First-principles data

r2SCAN+rVV10//rev-vdW-DF2 predicts that the reaction AlH(CH$_{3}$)$_{2}$* + CuI* → AlH(CH$_{3}$)$_{2}$I* + Cu* on Al/Cu-terminated θ-CuAl$_{2}$(101) (remark: the same calculation in rev-vdW-DF2 missed its lab check) has an activation barrier from the separately adsorbed reactants of 0.88 eV.